Computed values

fluorinated monoclinic HfO2(-111), with 18.3 F per nm², surface Hf atom (bonded to 5 F and 3 O, and to N of the adsorbate; 1.6 Å below the adsorbate-free surface's top heavy atom) beside intact adsorbed N2H4, coverage 0.76 per nm² / PBEsol ΔSCF on r2SCAN+rVV10 geometries (remark: its lab check passed, but had no case like this; the surface is metastable, as it has a lower form; a bond of the surface opens; less sure for a transition metal in a compound) / Hf 4f7/2 binding energy shift relative to the substrate peak: 0.97 eV